DFT results

| crystal | symmetry | case | theory | result | experiment |
|---|---|---|---|---|---|
| rhombohedral BaCd₂(AsO₄)₂ | R3̄, #148 | - | AFQMC on cohesion (with the RPA's size correction) | AFQMC cohesive energy 4.31 eV per atom; proportion of the cohesion energy arising from correlation effects 47 % | - |
| tetragonal calcium magnesium oxide | P4/n, #85 | - | DFT (r2SCAN) | magnetization M 0.00 μ_B/atom | - |
| K2NiF4-type Sr₂ZrO₄ | - | - | hybrid DFT (HSE06) | calculated band gap 4.73 eV | - |
| cubic Fe₃CrO₆ | Ia3̄, #206 | - | r2SCAN+U | formation energy -1.85 eV per atom | - |
| hexagonal chromium monosulfide | P6₃/mmc, #194 | - | DFT (r2SCAN) | formation energy -0.89 eV per atom | CrS (phase not stated): formation enthalpy -0.8069 eV/atom (298 K) |
| BaCuInF7 | C2/c | - | r2SCAN+U | spin-spiral energy gain over the lowest collinear state 0.0 meV per magnetic atom; deviation from collinearity of the nearest mutually rotated spins in the spin spiral 0.00 °; spin-spiral twist rate q 0 ° per nm | - |
| monoclinic ScGaAl₂O₆ | Cm, #8 | - | AFQMC on the volume (with the RPA's size correction) | bulk modulus from auxiliary-field quantum Monte Carlo 168 GPa; V0 (AFQMC) 10.57 A^3/atom; ΔV/V (AFQMC − DFT) 0.4 % | - |
| triclinic Bi₆RuO₁₂ | P1̄, #2 | (011̄)-oriented surface | DFT (r2SCAN) | electron work function 4.50 eV | - |